a 5-layer stack of InSe in AbbA CaaC BccB CaaC AbbA stacking, sites lettered from the bottom, anions in capitals
functional: HSE06 on r2SCAN+rVV10 geometries
remark: not checked against measurements
E_CBM at Γ w.r.t. the vacuum above the top surface: -4.444 eV
layer 1 contribution to the CBM (layers counted from the bottom): 14 %
layer 2 contribution to the CBM (layers counted from the bottom): 23 %
layer 3 contribution to the CBM (layers counted from the bottom): 26 %
layer 4 contribution to the CBM (layers counted from the bottom): 23 %
layer 5 contribution to the CBM (layers counted from the bottom): 14 %